- interstitial H near the interface of SiO2 on the polar faces of GaN, 1.8 Å into the amorphous SiO2 from interface 1, the Ga face, (0001), of GaN against SiO2, bonded to 1 O at charge +1, bonded to 1 Si at charge -1: HISS (remark: one site in one model; a metastable level in HSE06; includes a wider rearrangement of the stack; the H stays a proton, with its electrons on the stack's own atoms; its depth differs with its charge; the same calculation in HSE06 missed its lab check) E(+1/0) − E_V, with E_V of GaN 3.97 eV
- nitrogen vacancy near the Al2SiO5/GaN(0001) interface, 0.8 Å deep in GaN from interface 2, the N-polar (000-1) face of GaN in contact with Al2SiO5, coordinated by 3 Ga and 1 Si: HSE06 (remark: one site in one model; a metastable level; includes a wider rearrangement of the stack; this method missed its lab check) E(+3/+2) − E_V, with E_V of GaN 0.80 eV, (+3/+2) charge transition level below the CBM of GaN 2.41 eV, ε(+3/+2) − E_VBM, a-Al2SiO5 1.75 eV, separation between the amorphous Al2SiO5 conduction-band edge and the +3/+2 trap level, E_C − E_t 3.97 eV, E(+2/+1) − E_V, with E_V of GaN 0.70 eV, (+2/+1) charge transition level below the CBM of GaN 2.51 eV
- O on N's site with added H near the interface of Si3N4 on the polar faces of GaN, Si3N4/GaN interface 1, gallium-polar (0001) orientation of the GaN, 1.4 Å into the GaN: TASK (remark: one site in one model; one charge is only metastable; includes a wider rearrangement of the stack; its depth differs with its charge; the same calculation in HSE06 missed its lab check) E(+2/+1) − E_V, with E_V of GaN 4.27 eV
- C on N's site with added H near the interface of pseudomorphic Al0.25Ga0.75N on GaN(0001), Al0.25Ga0.75N/GaN interface 1, gallium-polar (0001) orientation of the GaN, 4.2 Å into the GaN: HSE06 (remark: one site in one model; one charge is only metastable; the passivant doesn't stay bonded at the defect; this method missed its lab check) E(+1/0) − E_V, with E_V of GaN -0.38 eV
- C on Ga's site with added H near the interface of Al2O3 on GaN(0001), 5.9 Å into the GaN from interface 1, the Ga face, (0001), of GaN against Al2O3: TASK (remark: one site in one model; a metastable level in HSE06; the passivant doesn't stay bonded at the defect; the same calculation in HSE06 missed its lab check) E(+2/+1) − E_V, with E_V of GaN 1.81 eV, E(+1/0) − E_V, with E_V of GaN 1.78 eV
- nitrogen vacancy near the HfO2/GaN(0001) interface, interface 2: N-polar GaN(000-1) against HfO2, site 3.5 Å into GaN with 4 Ga neighbours: TASK (remark: one site in one model; a metastable level in HSE06; the same calculation in HSE06 missed its lab check) E(+3/+2) − E_V, with E_V of GaN 0.34 eV, E(+2/+1) − E_V, with E_V of GaN 0.15 eV, E(+1/0) − E_V, with E_V of GaN 2.77 eV, E(0/-1) − E_V, with E_V of GaN 2.54 eV